DFT results

## Fe2Ni (P-3m1)
PBEsol results
total magnetic moment per atom: 1.87 μB per atom

## LiCo3Fe3Ge4 (R3m)
PBEsol results
total magnetic moment per atom: 0.53 μB per atom

## FeCoNi (I4mm), (100) face, film 6.1 angstroms in thickness
PBEsol results
total magnetic moment per atom: 1.70 μB per atom

## InTiF4 (P-43m)
PBE results
total magnetic moment per atom: 0.17 μB per atom

## rutile MoO2 (P42/mnm), (100) face, film 4.7 angstroms in thickness
PBE results
remark: doubtful: the cells may be in different spin or electronic states, so their differences needn't come from the stated change
total magnetic moment per atom: 0.49 μB per atom

## IrWO5 (Pm)
HSE06 results
total magnetic moment per atom: 0.16 μB per atom

## MnNiAs (F-43m), (110) face, film 10.0 angstroms in thickness
LDA results
total magnetic moment per atom: 1.33 μB per atom

## Na2CeYSe4 (C2/m), (010) face, film 4.2 angstroms in thickness
PBEsol results
total magnetic moment per atom: 0.12 μB per atom

## CuAl2-type FeSn2, (101) face, film 10.2 angstroms in thickness
WC results
remark: not the ground state
total magnetic moment per atom: 0.60 μB per atom

## HfNbTiGeO8 (P222)
rev-vdW-DF2 results
remark: doubtful: a missing or small moment may come from starting with too little spin, or none
total magnetic moment per atom: 0.04 μB per atom

## MnWO4 (P2/c), (001) face, film 10.0 angstroms in thickness
PBE+U results
total magnetic moment per atom: 0.83 μB per atom

## CuFeSe2 (P3m1)
PBE results
total magnetic moment per atom: 0.95 μB per atom

## Ni2Cu5 (R-3m)
PBE results
total magnetic moment per atom: 0.07 μB per atom

## Ni, (001) face, film 8.7 angstroms in thickness
WC results
total magnetic moment per atom: 0.66 μB per atom

## AgCrSeTe (Cm)
rSCAN results
total magnetic moment per atom: 0.75 μB per atom

## NiFe (C2/m), (001) face, film 17.0 angstroms in thickness
r2SCAN results
total magnetic moment per atom: 1.79 μB per atom